Formula & Space group & Case & Functional & Remark & Result \\
\hline
ordered Al0.5Ga0.5Sb & Pmn21, #31 & - & DFT-PBE & - & theoretical density 4.689 g cm⁻³; nearest-neighbor distance averaged over all atoms 2.692 Å; a 4.406 Å; b 8.811 Å; unit-cell parameter c 6.207 Å; mean interatomic distance between aluminum and its 4 nearest neighbouring atoms 2.697 Å \\
As3Ga4In2P3 & Cm, #8 & - & DFT-PBE & - & mean interatomic distance between indium and its 4 nearest neighbouring atoms 2.621 Å; mean interatomic distance between gallium and its 4 nearest neighbouring atoms 2.441 Å \\
B4ThW & Cmmm, #65 & La_Th, 1-in-4 replacement & r²SCAN+SOC & - & mean density of states in a window of roughly ±0.4 eV centred on EF 0.273 states/eV per atom \\
ordered Si1.5Ge0.5C(010) & Cc, #9 & 10.1 Å thin film & rSCAN & - & CBM depth below vacuum 4.9 eV \\
antifluorite potassium hexachloroplatinate(IV) & Fm-3m, #225 & (110) slab, 3.4 Å thin film & PBE0@PBE & - & calculated band gap Eg 4.5 eV \\
wurtzite silicon carbide(11-20) & - & 9.2 Å film with H-terminated surfaces & DFT-PBEsol & - & ionisation energy 5.1 eV \\
B2NP & P3m1 & (11-20) surface, 5.8 Å film & DFT-PBEsol & - & nearest-neighbor distance averaged over all atoms 1.567 Å; film thickness (nucleus to nucleus) 5.395 Å; shortest interatomic distance 1.443 Å \\
CoNiSi2(100) & P21, #4 & 8.8 Å thin film & r²SCAN+rVV10 & - & mean density of states in a window of roughly ±0.2 eV centred on EF 0.528 states/eV per atom \\
GaMn2Si(100) & Pmn21, #31 & 3.8 Å thin film & DFT-PBE & - & net spin moment 1.4 Bohr magnetons per atom \\
lithium aluminum disulfide (LiAlS2) & R3m, #160 & - & HSE06@PBE & - & calculated largest Eg near the Fermi energy 2.746 eV; calculated energy gap between occupied and unoccupied states 2.746 eV \\
cadmium chloride (CdCl2) & R-3m, #166 & ultrathin sheet, thickness of 3 layers & HSE06@PBE & - & CBM depth below vacuum 3.9 eV \\
Cu2LaSi2(100) & I4/mmm, #139 & 8.2 Å thin film & PET-MAD-S 1.6 (machine-learned potential) & - & surface energy 1.4 J/m2 \\
1T-hafnium disulfide & P-3m1, #164 & ultrathin sheet, thickness of 2 layers & hybrid DFT (HSE06) & - & CBM depth below vacuum 5.0 eV \\
GaInO3 & - & film, in (100) orientation,, film thickness ~13 Å, plane indexed on the ordered lattice, Gd replacing the outermost In atoms & DFT (r2SCAN) & - & net spin moment 0.7 Bohr magnetons per atom \\
Zr2NbCN2 & Imm2 & (010) surface, 4.5 Å film & DFT (LDA) & - & E_vac − EF 3.1 eV \\
MgCd2S3 & P63mc & Hg substituting for Cd (site 2 of 2), 1 in 12 & PBE+D3(BJ) & doubtful: it includes the strain energy of another functional's geometry & substitution energy 1.0 eV \\